Simulation summary

| compound | symmetry | system | method | result |
|---|---|---|---|---|
| Zr2SnPtSe8 | P3m1 | ε_biax = +2% in the (0001) plane | BEEF-vdW | E_strain 7.863 meV/atom; mean in-plane stress σ_∥ (positive = tensile) 2.215 GPa |
| Pt5Au | P4/mmm | ε_biax = +1.2% in the (001) plane | SevenNet-0 (machine-learned potential) | E_strain 1.422 meV/atom; mean in-plane stress σ_∥ (positive = tensile) 1.116 GPa |
| Pb2Ti3O8 | C2/m | ε_biax = +1.5% in the (010) plane, all other strains zero | LDA | E_strain 3.864 meV/atom; mean in-plane stress σ_∥ (positive = tensile) 2.977 GPa |
| chalcopyrite CuAlTe2 | - | ε_biax = -2.4% in the (001) plane, all other strains zero | PBEsol | E_strain 12.97 meV/atom; mean in-plane stress σ_∥ (positive = tensile) -3.409 GPa |
| 4H-SiC | - | ε_biax = +0.5% in the (10-10) plane | PBEsol | E_strain 0.662 meV/atom; mean in-plane stress σ_∥ (positive = tensile) 2.701 GPa |
| CdCN2 | I-42d | ε_biax = -1.5% in the (100) plane | PET-OMAD-S+D3(BJ) (machine-learned potential) | E_strain 1.182 meV/atom; mean in-plane stress σ_∥ (positive = tensile) -0.732 GPa |
| spinel Mg2GeO4 | - | +3.6% strain applied along the [001] axis | PBEsol | E_strain 8.051 meV/atom; tension-positive uniaxial stress 7.354 GPa |
| Bi2Ti4O11 | C2/m | +1% biaxial strain in the (001) plane | PBEsol | E_strain 1.997 meV/atom; mean in-plane stress σ_∥ (positive = tensile) 2.627 GPa |